DFT results

When Os₃P₃SeTe₂ (space group P2₁/c, No. 14) is calculated with r²SCAN+rVV10, the density is 10.20 g/cm³, the energy above competing phases is 22 meV/atom and the cohesive energy is 5.36 eV/atom.
We ran DFT (PBEsol) on Cs6CdTl6Ge6 (space group R-3) and found that its density is 5.89 g/cm³ and its energy above competing phases is 55 meV/atom.
When Li₂Pd (space group P6/mmm, No. 191) is calculated with DFT (r2SCAN), the density is 4.82 g/cm³, the cohesive energy is 2.76 eV/atom and the states at Fermi level is 0.226 per eV per atom.
We ran DFT (r2SCAN) on CuGe₂P₃ (space group Imm2, No. 44) and found that its density is 4.37 g/cm³, its energy above competing phases is 5 meV/atom and its cohesive energy is 3.77 eV/atom. Experiment gives CuGe2P3 (phase not stated) a density of 4.318 g/cm³.
When GaMg₂N₁₂Ti₉ (space group P3̄m1, No. 164) is calculated with DFT (r2SCAN), the density is 5.22 g/cm³, the energy above competing phases is 71 meV/atom, the cohesive energy is 6.07 eV/atom and the states at Fermi level is 0.30 per eV per atom.
When Ca₂Cl₂Te₅ (space group Cmcm, No. 63) is calculated with rev-vdW-DF2, the density is 4.99 g/cm³, the energy above competing phases is 113 meV/atom and the states at Fermi level is 0.26 per eV per atom.
When Ni₇O₁₀ (space group P2/m, No. 10) is calculated with r²SCAN+U, the density is 5.56 g/cm³ and the energy above competing phases is 52 meV/atom.
We ran DFT (r2SCAN) on beryllium tungstate (space group I4₁/amd, No. 141) and found that its density is 7.91 g/cm³, its energy above competing phases is 97 meV/atom and its cohesive energy is 6.29 eV/atom.